{"compound": "InAl2NAs2 (11-20)", "space_group": "P3m1", "system": "9.6 Å film", "method": "r2SCAN+rVV10", "surface energy [J/m2]": 0.85}
{"compound": "Ti4Mo (100)", "space_group": "P21/m", "system": "8.9 Å film", "method": "vdW-DF-cx", "remark": "doubtful: it includes the strain energy of another functional's geometry", "surface energy [J/m2]": 2.48}
{"compound": "Sc2Zn2Sn (100)", "space_group": "P4/mbm", "system": "6.8 Å film", "method": "r2SCAN+SOC", "remark": "doubtful: it includes the strain energy of another functional's geometry", "surface energy [J/m2]": 1.27}
{"compound": "MoRh2Cu (100)", "space_group": "I4/mmm", "system": "5.8 Å film", "method": "MACE-MPA-0 (machine-learned potential)", "surface energy [J/m2]": 2.31}
{"compound": "In2AlN3", "space_group": "P-3m1", "system": "(10-10) surface, 13.6 Å film", "method": "WC", "remark": "doubtful: it includes the strain energy of another functional's geometry", "surface energy [J/m2]": 2.06}
{"compound": "TiNbGe2Si2 (100)", "space_group": "C2", "system": "4.3 Å film", "method": "r2SCAN meta-GGA", "surface energy [J/m2]": 1.45}
{"compound": "Cd2HgO3", "space_group": "R-3m", "system": "(10-10) surface, 3.9 Å film", "method": "r2SCAN meta-GGA", "surface energy [J/m2]": 1.12}
{"compound": "TaV2Fe3 (110)", "space_group": "P4/mmm", "system": "9.9 Å film", "method": "PET-OMat-S (machine-learned potential)", "surface energy [J/m2]": 2.56}
{"compound": "InAu7Ge2 (100)", "space_group": "I4/mmm", "system": "6.5 Å film", "method": "MACE-MPA-0 (machine-learned potential)", "remark": "doubtful: the cell's symmetry or starting geometry may have kept it from a lower structure", "surface energy [J/m2]": 0.56}
{"compound": "MgTiZn", "space_group": "P4/nmm", "system": "(100) surface, 7.9 Å film", "method": "r2SCAN meta-GGA", "surface energy [J/m2]": 1.44}
{"compound": "LaRhPdIn2 (100)", "space_group": "P4/nmm", "system": "6.8 Å film", "method": "r2SCAN meta-GGA", "surface energy [J/m2]": 1.05}
{"compound": "Ti5ZnGa2 (100)", "space_group": "I4/mmm", "system": "4.0 Å film", "method": "r2SCAN meta-GGA", "surface energy [J/m2]": 1.72}
{"compound": "Hf2Ni3Cu4 (001)", "space_group": "C2/m", "system": "18.1 Å film", "method": "r2SCAN meta-GGA", "surface energy [J/m2]": 1.82}
{"compound": "CaLaNiCu (010)", "space_group": "Amm2", "system": "3.9 Å film", "method": "MS0", "remark": "doubtful: it includes the strain energy of another functional's geometry", "surface energy [J/m2]": 0.85}
{"compound": "BaAuGa2 (11-20)", "space_group": "R-3m", "system": "8.8 Å film", "method": "PET-OMat-S (machine-learned potential)", "surface energy [J/m2]": 0.54}
{"compound": "Hf2RuRh (110)", "space_group": "P4/mmm", "system": "6.8 Å film", "method": "vdW-DF3-opt2", "surface energy [J/m2]": 2.12}
{"compound": "Ca3Ag2", "space_group": "P4/mbm", "system": "(100) surface, 12.0 Å film", "method": "r2SCAN+SOC", "surface energy [J/m2]": 0.69}
{"compound": "ordered Na0.5Li0.5O (11-20)", "space_group": "P63/mmc", "system": "4.9 Å film", "method": "DFT (PBEsol)", "surface energy [J/m2]": 0.78}
{"compound": "MgLaAg2 (10-10)", "space_group": "P63/mmc", "system": "8.3 Å film", "method": "TM", "remark": "doubtful: it includes the strain energy of another functional's geometry", "surface energy [J/m2]": 1.28}
{"compound": "Pd2AuAg2In2", "space_group": "C2/m", "system": "(100) surface, 9.1 Å film", "method": "optPBE-vdW", "remark": "doubtful: it includes the strain energy of another functional's geometry", "surface energy [J/m2]": 0.90}
{"compound": "AlP3 (0001)", "space_group": "R-3m", "system": "9.1 Å film", "method": "HSE12", "remark": "doubtful: it includes the strain energy of another functional's geometry", "surface energy [J/m2]": 0.25}
{"compound": "CsAlSe2 (001)", "space_group": "C2/c", "system": "11.1 Å film", "method": "HSE06 hybrid DFT", "surface energy [J/m2]": 0.41}
{"compound": "RbLiZnO2 (110)", "space_group": "C2/m", "system": "12.7 Å film", "method": "HSE03", "remark": "doubtful: it includes the strain energy of another functional's geometry", "surface energy [J/m2]": 0.79}
{"compound": "double perovskite Ca2FeReO6 (010)", "system": "8.3 Å film", "method": "vdW-DF2", "remark": "doubtful: it includes the strain energy of another functional's geometry", "surface energy [J/m2]": 1.13}